According to r²SCAN+rVV10, Si-doped monoclinic HfO$_{2}$ (P21/c) with 3.12% of cation sites doped and uncompensated O vacancies on 1.56% of O sites (fully relaxed, single Hf$_{31}$SiO$_{63}$ SQS) has a mean Bader charge on Si atoms of 1.95 e, a mean Bader charge on Hf atoms of 2.72 e and a mean Bader charge on O atoms of -1.37 e.

According to r²SCAN+rVV10, monoclinic (P21/c) ZrO2 with Si on 6.25% of the cation sites and uncompensated vacancies on 3.12% of the O sites (stress-free, one quasi-random Zr30Si2O62 cell) has a mean Bader charge on Si atoms of 2.14 e, a mean Bader charge on Zr atoms of 2.66 e and a mean Bader charge on O atoms of -1.36 e.

At the r²SCAN+rVV10 level, monoclinic P21/c HfO$_{2}$ doped with 6.25% Si on the cation sites (coherent with the (001) plane of the polar phase at +1% biaxial strain, in its own most stable orientation, one SQS supercell (Hf$_{30}$Si$_{2}$O$_{64}$)) shows a mean Bader charge on Si atoms of 3.29 e, a mean Bader charge on Hf atoms of 2.72 e and a mean Bader charge on O atoms of -1.38 e.

At the r²SCAN+rVV10 level, ZrO$_{2}$, tetragonal, S.G. P42/nmc, 6.25% of cation sites occupied by Si (coherent with the (111) plane of the polar phase at +2% biaxial strain, in its own most stable orientation, one SQS supercell (Zr$_{30}$Si$_{2}$O$_{64}$)) (remark: the tetragonal cell is distorted, and is tetragonal only on average) shows a mean Bader charge on Si atoms of 3.30 e, a mean Bader charge on Zr atoms of 2.69 e and a mean Bader charge on O atoms of -1.37 e.

At the r²SCAN+rVV10 level, Si-doped antipolar orthorhombic ZrO$_{2}$ (Pbca, 12.5% cation substitution, dopants filling neighboring cation planes one after another, planes normal to the polar-phase b axis) (Zr$_{28}$Si$_{4}$O$_{64}$ supercell, zero stress) shows a mean Bader charge on Si atoms of 3.30 e, a mean Bader charge on Zr atoms of 2.69 e and a mean Bader charge on O atoms of -1.38 e.

According to r²SCAN+rVV10, ZrO$_{2}$ (Pca2₁) doped with Si at 3.12% of the cation sublattice (fully relaxed, single Zr$_{31}$SiO$_{64}$ SQS) has a mean Bader charge on Si atoms of 3.28 e, a mean Bader charge on Zr atoms of 2.69 e and a mean Bader charge on O atoms of -1.35 e.

According to r²SCAN+rVV10, Si-doped t-Hf$_{0.5}$Zr$_{0.5}$O$_{2}$ (P42/nmc) with 3.12% cation substitution and 3.12% of O sites vacant, the vacancies left uncompensated (fully relaxed, single Zr$_{16}$Hf$_{15}$SiO$_{62}$ SQS) has a mean Bader charge on Si atoms of 3.30 e, a mean Bader charge on Hf atoms of 2.73 e, a mean Bader charge on Zr atoms of 2.55 e and a mean Bader charge on O atoms of -1.37 e.

At the r²SCAN+rVV10 level, monoclinic (P21/c) HfO2 with Si on 6.25% of the cation sites and uncompensated vacancies on 1.56% of the O sites (stress-free, one quasi-random Hf30Si2O63 cell) shows a mean Bader charge on Si atoms of 2.62 e, a mean Bader charge on Hf atoms of 2.72 e and a mean Bader charge on O atoms of -1.38 e.

According to r²SCAN+rVV10, monoclinic P21/c Hf$_{0.5}$Zr$_{0.5}$O$_{2}$ doped with 6.25% Si on the cation sites (coherent with the (001) plane of the polar phase at -3% biaxial strain, in its own most stable orientation, one SQS supercell (Hf$_{15}$Zr$_{15}$Si$_{2}$O$_{64}$)) (remark: the monoclinic phase is strongly distorted) has a mean Bader charge on Si atoms of 3.31 e, a mean Bader charge on Hf atoms of 2.72 e, a mean Bader charge on Zr atoms of 2.68 e and a mean Bader charge on O atoms of -1.37 e.

According to r²SCAN+rVV10, antipolar orthorhombic (Pbca) Hf$_{0.5}$Zr$_{0.5}$O$_{2}$ where Si occupies 6.25% of the cation sites and uncompensated vacancies occupy 3.12% of the O sites (fully relaxed, single Hf$_{15}$Zr$_{15}$Si$_{2}$O$_{62}$ SQS) has a mean Bader charge on Si atoms of 2.55 e, a mean Bader charge on Hf atoms of 2.73 e, a mean Bader charge on Zr atoms of 2.60 e and a mean Bader charge on O atoms of -1.37 e.

According to r²SCAN+rVV10, HfO$_{2}$ (Pca2₁) doped with Si at 6.25% of the cation sublattice (fully relaxed, single Hf$_{30}$Si$_{2}$O$_{64}$ SQS) has a mean Bader charge on Si atoms of 3.30 e, a mean Bader charge on Hf atoms of 2.73 e and a mean Bader charge on O atoms of -1.38 e.

According to r²SCAN+rVV10, Si-doped t-Hf$_{0.5}$Zr$_{0.5}$O$_{2}$ (P42/nmc) with 3.12% cation substitution and 1.56% of O sites vacant, the vacancies left uncompensated (fully relaxed, single Zr$_{16}$Hf$_{15}$SiO$_{63}$ SQS) has a mean Bader charge on Si atoms of 3.30 e, a mean Bader charge on Hf atoms of 2.74 e, a mean Bader charge on Zr atoms of 2.62 e and a mean Bader charge on O atoms of -1.37 e.

At the r²SCAN+rVV10 level, 12.5 cat.% Si-doped tetragonal HfO$_{2}$ (P42/nmc), dopants filling adjacent cation planes in turn normal to the polar-phase c axis (Hf$_{28}$Si$_{4}$O$_{64}$ supercell, zero stress) (remark: the tetragonal cell is distorted, and is tetragonal only on average) shows a mean Bader charge on Si atoms of 3.31 e, a mean Bader charge on Hf atoms of 2.74 e and a mean Bader charge on O atoms of -1.41 e.

According to r²SCAN+rVV10, ZrO$_{2}$, tetragonal, S.G. P42/nmc, 9.38% of cation sites occupied by Si (fully relaxed, single Zr$_{29}$Si$_{3}$O$_{64}$ SQS) has a mean Bader charge on Si atoms of 3.31 e, a mean Bader charge on Zr atoms of 2.70 e and a mean Bader charge on O atoms of -1.38 e.

According to r²SCAN+rVV10, antipolar orthorhombic (Pbca) ZrO$_{2}$ where Si occupies 3.12% of the cation sites and uncompensated vacancies occupy 3.12% of the O sites (fully relaxed, single Zr$_{31}$SiO$_{62}$ SQS) has a mean Bader charge on Si atoms of 0.92 e, a mean Bader charge on Zr atoms of 2.67 e and a mean Bader charge on O atoms of -1.35 e.

According to r²SCAN+rVV10, monoclinic (P21/c) ZrO2 with Si on 6.25% of the cation sites (stress-free, one quasi-random Zr30Si2O64 cell) has a mean Bader charge on Si atoms of 3.29 e, a mean Bader charge on Zr atoms of 2.68 e and a mean Bader charge on O atoms of -1.36 e.